HSE06 gives interstitial O (O$_{i}$) in 4H-CSi (4H polytype, charge -1, spin 1/2, about Cs symmetry, nucleus: C with 4 Si at 1.82 to 1.88 Å, 1.88 Å from the atom with the most spin) (remark: this charge is never the stable one; probably depends on the cell's size) a net spin on the atom (in its Voronoi cell) of 0.032 electrons, a net s spin on the atom (in its PAW sphere) of 0.004 electrons and a net p spin on the atom (in its PAW sphere) of 0.006 electrons.

r2SCAN on HSE06 geometries gives interstitial Tc (Tc$_{i}$) in diamond cubic Si (charge 0, spin 1/2, about D2d symmetry, nucleus: Si with 4 Si at 2.33 to 2.36 Å, 4.78 Å from the atom with the most spin, mean of 4 alike) (remark: sensitive to the k-mesh) a net spin on the atom (in its Voronoi cell) of 0.004 electrons.

r2SCAN on HSE06 geometries gives Cu on Hf's site in monoclinic HfO2 (P21/c) (charge 0, spin 1/2, about C1 symmetry, nucleus: Hf with 7 O at 2.04 to 2.24 Å, 2.09 Å from the atom with the most spin) (remark: a lower, rearranged state exists) a net spin on the atom (in its Voronoi cell) of -0.009 electrons.

r2SCAN on HSE06 geometries predicts that the vacancy–C complex (V$_{N}$–C$_{N}$) in β-N$_{4}$Si$_{3}$ (charge +1, spin 1/2, on the N site with 3 Si at a mean 1.74 Å and the N site with 3 Si at a mean 1.74 Å, about C1 symmetry, nucleus: C with 3 Si at 1.82 to 1.85 Å, part of the defect and with the most spin) (remark: this charge is never the stable one) has a net spin on the atom (in its Voronoi cell) of 0.771 electrons.

DD-PBE0 on HSE06 geometries predicts that F on the O site (F$_{O}$) in rutile O$_{2}$Ti (charge 0, spin 1/2, about Cs symmetry, nucleus: Ti with 6 O at 1.92 to 2.00 Å, 3.5 Å from the atom with the most spin) has a net spin on the atom (in its Voronoi cell) of 0.026 electrons.

HSE06 predicts that the Li–vacancy complex (Li$_{i}$–V$_{Si}$) in quartz (O$_{2}$Si) (P3$_{2}$21, No. 154) (charge -2, spin 1/2, about C1 symmetry, nucleus: Si with 4 O at 1.59 to 1.65 Å, 3.59 Å from the atom with the most spin) (remark: HSE06, which gave the structure, may spread the hole too far) has a net spin on the atom (in its Voronoi cell) of 0.010 electrons, a net p spin on the atom (in its PAW sphere) of 0.004 electrons and a net d spin on the atom (in its PAW sphere) of 0.006 electrons.